Computed values

| crystal | system | functional | remark | reaction energy per molecule (from the uncoated surface and the gas, negative if favourable) [eV] |
|---|---|---|---|---|
| clean Ir(111) | ordered monolayer of the carboxylic acid C12H24O2 (R-COOH → RCOO* + ½ H2, R = undecyl), molecular coverage 5.24 nm⁻², 1 per periodic cell | r²SCAN+rVV10 on rev-vdW-DF2 geometries | not checked against measurements; a thicker slab probably binds a little more strongly | -1.71 |